DFT results

compound  space group  theory  result
TcOCl₂  Immm, orthorhombic  r2SCAN+rVV10  electrons per atom (filled shells, Tc 4d) 5.1; band centre from the Fermi level (filled shells, Tc 4d) -3.55 eV; electrons per atom (filled shells, O 2p) 4.7; band centre from the Fermi level (filled shells, O 2p) -5.26 eV; electrons per atom (filled shells, Cl 3p) 5.3; band centre from the Fermi level (filled shells, Cl 3p) -4.17 eV
La4SiTe3  I4/mmm  r2SCAN+rVV10  absorption of a small sphere in water (400 to 700 nm) 16 μm²/μm³; absorption of a small sphere in water (700 to 1350 nm) 14 μm²/μm³